According to r²SCAN+rVV10, orthorhombic Cu2AlSb in Pmn21, orthorhombic (on the lattice of Ni2AlSb) has a density of states within about 0.2 eV of the Fermi level of 0.338 states/eV per atom. At the DFT (r2SCAN) level, tetragonal SrCaTa2O6 in I-42m, tetragonal shows a density of states within about 0.2 eV of the Fermi level of 0.266 states/eV per atom.